Simulation summary

[HSE06] sodium calcium neptunium fluoride (Na2CaNpF8) (I-4m2, No. 119): calculated band gap = 4.12 eV
[r2SCAN] MnPd12Ag3 intermetallic (P4/mmm, No. 123): mean Bader basin volume V_Bader of Mn = 10.7 Å3, mean Bader basin volume V_Bader of Pd = 15.8 Å3, mean Bader basin volume V_Bader of Ag = 14.9 Å3
[r2SCAN] Hf6In2Al intermetallic (P-62m, No. 189): ΔH_f = -0.22 eV atom⁻¹
[HSE06] rubidium silver chromium chloride (Rb3Ag2CrCl9) (P-3m1, No. 164): calculated band gap = 0.00 eV